Calculated properties

PBE0-D3(BJ)//ωB97X-D3(BJ) gives the gas-phase DI process e⁻ + NiCl₂(AsH₃) → 2e⁻ + NiCl₂⁺ + AsH₃ (remark: not checked against measurements; a ground state's spin is unsure) a thermodynamic threshold energy at 0 K of 11.95 eV.
RPBE//rev-vdW-DF2 predicts that COOH/C54-TiSi₂(111) (Si-terminated) (remark: the same calculation in rev-vdW-DF2 missed its lab check) has an E_form (ref. H₂O(g), CH₄(g), H₂(g)) of 2.57 eV.
PBEsol on r²SCAN+rVV10 geometries predicts that the layered Ruddlesden-Popper perovskite Sr₅Ti₄O₁₃ ((001) film at -1% biaxial strain, space group Ccce, the ideal Ruddlesden-Popper cell's axes a ≤ b) (remark: this method missed its lab check) has an ion-clamped dielectric constant in the a direction of 5.90, a clamped-ion permittivity along the b axis of 5.90 and an ε∞ (E ∥ c) of 5.63.
ωB97M-V//ωB97X-D3(BJ) predicts that gaseous NbOF2⁺ (cation of: difluorooxoniobium) has a ground-state multiplicity of 1.
HSE06 predicts that Sn on Si's site in Si2N2O (Cmc21) (in its lowest form at each charge) (remark: not checked against measurements) has a ΔE^f (q = 0, hydrostatic, ΔV/V0 = -1.5%) of 143 meV, a ΔE^f (q = 0, hydrostatic, ΔV/V0 = +1.5%) of -162 meV, a ΔE_form (-2% biaxial strain, (001) plane, q = 0) of 272 meV, a ΔE_form (+2% biaxial strain, (001) plane, q = 0) of -423 meV, a ΔEf (q = 0) at -1% strain under uniaxial stress along [100] of 74 meV and a ΔEf (q = 0) at +1% strain under uniaxial stress along [100] of -84 meV.
B3LYP-D4/C-PCM with no outer waters gives aqueous [Ni(CH2N5)2(H2O)4] (octahedral, triplet, ligand bound by 2 ring N; ligand, in any protonation state: 5-aminotetrazolate) a length of the O–H bond to the most positive H atom of 0.971 Å, a ZPVE of 543.6 kJ mol⁻¹ and a Ni coordination number of 6.
DD-PBE0 + transition-state theory with r²SCAN prefactors gives an H-occupied O vacancy in amorphous In-Zn oxide with In:Zn = 1:3 (mean over sites) (remark: a learned potential made the glass; not checked against measurements; only 10 of 21 sites gave a value; in r2SCAN it would probably ionise first at some sites) a log10 k_hop(100 °C) in s⁻¹, minimum-Ea H migration between metal cations, defect charge +1 of -5.1, a log10 k_hop(250 °C) in s⁻¹, minimum-Ea H migration between metal cations, defect charge +1 of 0.3 and a log10 k_hop(400 °C) in s⁻¹, minimum-Ea H migration between metal cations, defect charge +1 of 3.3.
scalar-relativistic r²SCAN gives a two-atom system of uncharged O and Sr in free space (lowest electronic state found) a HOMO energy at 1 Å of -2.82 eV, a HOMO energy at 1.1 Å of -2.86 eV, a HOMO energy at 1.2 Å of -2.94 eV, a HOMO energy at 1.3 Å of -3.11 eV, a HOMO energy at 1.4 Å of -3.34 eV and a HOMO energy at 1.5 Å of -3.52 eV.
r2SCAN predicts that an In atom (bonded to 6 O at 2.08 to 2.34 Å) in amorphous In-Ga-Zn oxide (In:Ga:Zn = 2:1:1) (defect-free, quenched sample 2) (remark: such values missed their lab check, which had only other elements; a learned potential made the glass) has a ¹¹⁵In quadrupolar coupling constant C_Q of -168 MHz and an EFG asymmetry parameter η of 0.66.
rev-vdW-DF2 predicts that the bond scission of adsorbed HCOO that gives HCO* and O* on ruthenium (0001) (remark: this method missed its lab check) has a forward activation barrier from the adsorbed reactant of 0.90 eV.
optB88-vdW//rev-vdW-DF2 predicts that the bond scission of adsorbed CHCHCCHCH that gives CHCHCCHC* and H* on nickel (111) (remark: the same calculation in rev-vdW-DF2 missed its lab check) has a forward activation barrier from the adsorbed reactant of 0.77 eV.
PBEsol predicts that wz-AlN:Zn,Hf with 16.7% Zn and 16.7% Hf as percentages of all cation sites (stress-free, one quasi-random Al32Zn8Hf8N48 cell, uniform polarization reversal through the layered hexagonal structure) (remark: the same calculation in r2SCAN+rVV10 missed its lab check; real films switch at far lower fields) has an Ec,int from the path's maximum slope, forward direction of 17.0 MV/cm and a backward intrinsic coercive field (maximum-slope estimate from the switching path) of 16.8 MV/cm.
HSE06 on r²SCAN geometries predicts that GaAs (F-43m) with Se on 3.7% of the As sites (8.1×10²⁰ cm⁻³) (periodic array of neutral dopants, at the undoped r2SCAN lattice, no spin-orbit coupling) (remark: not checked against measurements) has a height of the L valley above the bottom of the conduction band in the pure host of 0.405 eV and a doping-induced shift of the L valley relative to the conduction band edge of 0.075 eV.
CCSD(T)//PBE0-D3(BJ) predicts that the gas-phase reaction Al(CH3CH(CH2)CH3)2(CH2CHCH2) → Al(CH3CH(CH2)CH3)(CH2CHCH2)(CH3CHCH2) + CH3 (remark: not checked against measurements) has a heat of reaction, ΔH, at 298 K of 321.3 kJ mol⁻¹.
r²SCAN+rVV10 gives hydroxylated α-quartz SiO₂(0001) (9.7 geminal silanols/nm²) after adsorption of 5.6 HCl/nm² (1.44 nm² cell) (remark: from a provisional projection) a bond-averaged H-O ICOHP for added H atoms with O coordination number 1 of -7.79 eV and an ICOBI-derived mean bond order of H–O bonds formed by added H having 1 O in the first coordination shell of 0.63.
HSE06 predicts that interstitial Pd in wurtzite AlN (P63mc) (with the pure elements as reservoirs) (remark: a lower state may be missing; a hybrid suits this metal reservoir poorly; not checked against measurements) has an energy of defect formation with the Fermi level at the gap centre of 6.44 eV, an equilibrium charge state for a mid-gap Fermi level of 0.00 e, a ΔEf(q = +3) with the Fermi energy at the VBM of 3.11 eV, a ΔEf(q = +2) with the Fermi energy at the VBM of 3.33 eV, a ΔEf(q = +1) with the Fermi energy at the VBM of 4.65 eV and a ΔEf(q = 0) with the Fermi energy at the VBM of 6.44 eV.